Simulation summary

Cr(110) on top of ZnF2(110) (rutile structure)
functional: r2SCAN+rVV10
spacing: 1.56 Å

V3Si/Si(110) contact
functional: r2SCAN
interface energy: 0.81 J/m²

Pd(111) on top of Ta3N5(110) (pseudobrookite structure)
functional: r2SCAN+rVV10 with HSE06 band edges
electron barrier: 0.87 eV

P-3m1 SrMg2Sb2(0001) on Pnma MoO3(100)
functional: r2SCAN+rVV10
work of separation: 1.01 J/m²
shortest distance across: 1.97 Å
interface dipole: -2.49 eV

Pm-3n V3Sb(110)/F-43m SiGe(110)
functional: r2SCAN+rVV10
remark: this method failed a lab check: work of separation
work of separation: 4.81 J/m²

SrSn0.5Ti0.5O3/BiAl0.25Lu0.75O3 heterostructure grown on SrSn0.5Ti0.5O3(001)
functional: a dielectric-dependent hybrid+SOC
remark: this method failed a lab check: barrier for electrons
electron barrier from the first layer into the second: -0.750 eV

Tl(0001) on top of LiTaO3(10−10) (lithium niobate structure)
functional: r2SCAN+rVV10
remark: this method failed a lab check: a work of adhesion's change between two substrates
work of separation: 0.41 J/m²
work of adhesion (at most twice the metal's surface energy): 0.41 J/m²
contact angle: 97 degrees

crystalline TiWN2 on amorphous HfSiO4
functional: r2SCAN
remark: a learned potential made the glass
work function of the parted electrode: 3.149 eV
unrelaxed work of separation: 1.362 J/m²

TaIr/CdSe(10-10) contact
functional: r2SCAN with HSE06 band edges
remark: this method failed its lab check
electron barrier: -0.09 eV
hole barrier: 1.51 eV

In0.375Ga0.625Sb/In0.5Al0.125Ga0.375Sb on In0.375Ga0.625Sb(110)
functional: HSE06+SOC
electron barrier from the first layer into the second: 0.167 eV
hole barrier from the first layer into the second: 0.017 eV
theoretical first layer's gap: 0.260 eV
theoretical second layer's gap: 0.444 eV

Au(111) on top of NaCl(001) (rock salt structure)
functional: r2SCAN+rVV10
remark: this method failed a lab check: a work of adhesion's change between two substrates
work of separation: 0.40 J/m²
work of adhesion (at most twice the metal's surface energy): 0.40 J/m²
contact angle: 132 degrees

TaB on InP(001)
functional: r2SCAN with HSE06 band edges
remark: this method failed its lab check
electron barrier: 0.47 eV
hole barrier: 0.86 eV

β-Al0.5In0.5GaO3/β-(Al0.375Ga0.625)2O3 heterostructure grown on β-Ga2O3(001)
functional: a dielectric-dependent hybrid+SOC
remark: this method failed a lab check: barrier for holes
hole barrier from the first layer into the second: 0.238 eV

PdH/O-terminated diamond(111) contact
functional: r2SCAN with HSE06 band edges
remark: this method failed its lab check
electron barrier: 4.33 eV
hole barrier: 0.96 eV

R-3m KErS2(0001) on Pmn21 Ag3AsS4(010)
functional: r2SCAN+rVV10
work of separation: 0.38 J/m²
shortest distance across: 3.30 Å
interface dipole: -3.24 eV

P-3m1 La2O2Se(0001)/R-3m RbSmO2(0001) heterojunction
functional: r2SCAN+rVV10 with HSE06 band edges
remark: 4f levels left out
valence offset (film less substrate): -1.96 eV
conduction offset (film less substrate): -3.58 eV